DFT results

## bare (110) surface of InAs, etch step *In + *AsH2 + HBr(g) → *In-Br + AsH3(g) (HBr turning AsH2 into AsH3; once the site has reacted with 2 HBr), simulation box with 1.57 nm² in-plane area
r2SCAN+rVV10 results
In-Br distance in the product between the atoms that were meant to bond: 3.39 Å